Calculated properties

Q: What does r2SCAN give for K2Ir3O9 (I23, #197)?
A: The calculated band gap in the presence of spin-orbit coupling is 0.00 eV.

Q: What does r2SCAN give for Au4Sn (C2/m, #12)?
A: The calculated band gap in the presence of spin-orbit coupling is 0.00 eV.

Task: estimate the r2SCAN result for BaAu2Ge (I-4m2, #119).
Answer: calculated band gap in the presence of spin-orbit coupling 0.00 eV

Q: What does HSE06 give for In2Bi3 (P1, #1)?
A: The calculated band gap in the presence of spin-orbit coupling is 0.00 eV.

Task: estimate the HSE06 result for Ta4Pd3S16 (C2/m, #12).
Answer: calculated band gap in the presence of spin-orbit coupling 0.00 eV

Task: estimate the HSE06 result for RbNa5Be8O11 (P-1, #2).
Answer: calculated band gap in the presence of spin-orbit coupling 5.54 eV

Q: What does r2SCAN give for Mn2Pd8Sn (C2/m, #12)?
A: The calculated band gap in the presence of spin-orbit coupling is 0.00 eV.

Task: estimate the HSE06 result for InSbSe2 (R-3m, #166).
Answer: calculated band gap in the presence of spin-orbit coupling 0.00 eV

Q: What does r2SCAN give for MoIr2Zn2 (Cmmm, #65)?
A: The calculated band gap in the presence of spin-orbit coupling is 0.00 eV.

Task: estimate the r2SCAN result for CoPt6Al (P4/mmm, #123).
Answer: calculated band gap in the presence of spin-orbit coupling 0.00 eV

Task: estimate the r2SCAN result for MgIrAl2 (Cmcm, #63).
Answer: calculated band gap in the presence of spin-orbit coupling 0.00 eV

Task: estimate the r2SCAN result for WNiRh2 (I4/mmm, #139).
Answer: calculated band gap in the presence of spin-orbit coupling 0.00 eV

Task: estimate the r2SCAN result for Li4CuAuSb2 (P-4m2, #115).
Answer: calculated band gap in the presence of spin-orbit coupling 0.00 eV

Task: estimate the HSE06 result for Sc2CuAgSn2 (P3m1).
Answer: calculated band gap in the presence of spin-orbit coupling 0.00 eV

Q: What does HSE06 give for Li4PmHo3Te8 (R-3m, #166) (remark: 4f levels left out)?
A: The calculated band gap in the presence of spin-orbit coupling is 1.21 eV.

Q: What does HSE06 give for AuSn4As3 (R3m)?
A: The calculated band gap in the presence of spin-orbit coupling is 0.00 eV.